First-principles data

Crystal & Space group & Method & Remark & Pugh's ductility index (B/G) & Speed of sound (longitudinal) [km/s] & Transverse elastic wave velocity v$_{t}$ [km/s] & Mean sound speed [km/s] & Debye temperature [K] & Minimum phonon thermal conductivity [W m⁻¹ K⁻¹] \\
\hline
tetragonal LuNi$_{2}$Si$_{2}$ & I4/mmm & DFT (r2SCAN) & metallic, and in good metals electrons carry most of the heat & 2.03 & 5.58 & 3.04 & 3.39 & 416 & 1.1 \\
orthorhombic SrAg$_{2}$VS$_{4}$ & I222 & DFT (r2SCAN) & metallic, and in good metals electrons carry most of the heat & 3.06 & 3.99 & 1.90 & 2.14 & 227 & 0.55 \\